Computed values

Compound; Symmetry; Case; Theory; Result
TaNb2Mo8; C2/m; +2% (001) biaxial strain; DFT-PBEsol; "electronic DOS in a window of about ±0.4 eV centered on the Fermi energy 0.539 states/eV per atom; strain energy E_s 13.89 meV/atom; avg. in-plane stress (+ = tension) 7.029 GPa"
V5Ge3; P6_3/mcm; +3% (0001) biaxial strain; BEEF-vdW; "electronic DOS in a window of about ±0.4 eV centered on the Fermi energy 0.975 states/eV per atom; spin polarisation of the electronic states near the Fermi level 10.42 %; largest local magnetic moment (spin contribution) 0.755 μB"